Relaxed structures from a DFT study of Pt on Zr's site in ZrN (Fm-3m)

They can include metastable forms and reference structures, such as a clean host or a free molecule. Learned potentials proposed many of the starting structures, and made any amorphous part.

A periodic cell (N64PtZr63), relaxed in PBEsol:
128
Lattice="0 9.1045 9.1045 9.1045 0 9.1045 9.1045 9.1045 0" pbc="T T T"
N 2.27 2.269 2.274
N 4.554 4.55 2.271
N 6.834 6.834 2.274
Zr 6.876 9.105 2.266
Zr 9.103 11.332 2.265
N 9.148 9.06 2.421
Zr 6.821 2.283 4.545
N 2.276 4.552 4.549
Zr 4.545 4.558 4.549
N 4.552 6.828 4.549
N 9.107 6.826 4.538
N 6.83 9.103 4.52
N 11.382 9.102 4.538
N 9.106 11.378 4.52
Zr 2.282 2.284 4.552
N 4.552 2.27 4.55
N 6.834 4.552 4.55
Zr 2.291 6.813 4.552
Zr 6.82 6.822 4.552
Zr 4.556 9.097 4.557
Zr 9.104 9.104 4.626
Zr 9.112 13.653 4.557
N 6.821 2.283 6.824
N 9.105 4.529 6.825
Zr 11.372 4.549 6.829
N 4.544 4.56 6.827
Zr 6.837 4.562 6.827
N 2.281 6.823 6.828
Zr 4.559 6.842 6.821
N 6.832 6.831 6.828
Zr 9.105 6.841 6.828
N 11.386 6.822 6.826
Zr 13.659 6.836 6.83
N 4.542 9.101 6.834
Zr 6.844 9.102 6.811
Zr 11.368 9.104 6.827
N 13.679 9.103 6.825
Zr 4.559 11.364 6.833
N 6.832 11.377 6.837
Zr 9.106 11.365 6.811
N 11.377 11.377 6.828
Zr 13.646 11.371 6.827
Zr 11.367 13.65 6.821
Zr 6.845 13.65 6.833
N 9.107 13.666 6.834
Zr 0.006 6.862 6.87
Zr 2.242 9.098 6.869
N 9.106 9.102 6.861
Pt 8.589 0.514 9.104
Zr 6.741 2.364 9.104
N 9.199 2.477 9.104
N 11.386 4.538 9.104
Zr 4.534 4.569 9.104
N 6.825 4.555 9.104
Zr 9.103 4.623 9.104
Zr 2.256 6.847 9.104
N 4.545 6.838 9.104
Zr 6.818 6.806 9.104
N 9.11 6.843 9.104
Zr 11.391 6.817 9.104
N 13.67 6.822 9.104
N 15.73 9.009 9.104
N 2.401 9.075 9.104
Zr 4.624 9.101 9.104
N 6.863 9.104 9.104
Zr 9.114 9.095 9.104
N 11.365 9.098 9.104
Zr 13.586 9.106 9.104
Zr 2.29 11.333 9.104
N 9.104 11.345 9.104
N 4.548 11.373 9.104
Zr 6.811 11.398 9.104
Zr 11.402 11.391 9.104
N 13.653 11.384 9.104
Zr 4.56 13.648 9.104
Zr 9.108 13.584 9.104
N 6.835 13.66 9.104
N 11.371 13.664 9.104
N 9.134 15.808 9.104
Zr 6.875 15.918 9.104
Zr 2.242 9.098 11.338
N 9.106 9.102 11.347
Zr 9.111 15.966 11.338
N 9.105 4.53 11.383
Zr 11.373 4.549 11.378
Zr 6.837 4.562 11.381
Zr 4.559 6.842 11.386
N 6.832 6.831 11.38
Zr 9.105 6.84 11.38
N 11.386 6.822 11.382
Zr 13.659 6.836 11.378
N 4.542 9.101 11.374
Zr 6.844 9.102 11.397
Zr 11.368 9.104 11.38
N 13.679 9.103 11.383
Zr 4.559 11.364 11.375
N 6.832 11.377 11.371
Zr 9.106 11.365 11.396
N 11.377 11.377 11.38
Zr 13.647 11.371 11.381
N 15.925 11.388 11.384
Zr 11.367 13.65 11.386
Zr 6.845 13.65 11.375
N 9.107 13.666 11.374
N 13.648 13.665 11.381
N 11.385 15.928 11.38
Zr 9.104 9.104 13.582
N 9.107 6.826 13.67
Zr 4.555 9.097 13.651
N 6.83 9.103 13.688
N 11.382 9.102 13.67
N 9.106 11.378 13.688
Zr 11.387 11.388 13.656
N 13.656 11.374 13.658
Zr 15.925 11.388 13.663
Zr 9.112 13.653 13.651
N 11.38 13.656 13.659
Zr 13.65 13.663 13.659
N 15.939 13.657 13.658
Zr 11.396 15.917 13.655
N 13.656 15.933 13.659
Zr 15.924 15.926 13.656
N 9.148 9.06 15.787
Zr 6.876 9.105 15.942
Zr 9.103 11.332 15.943
N 11.374 11.374 15.934
N 13.659 13.654 15.937
N 15.939 15.939 15.934
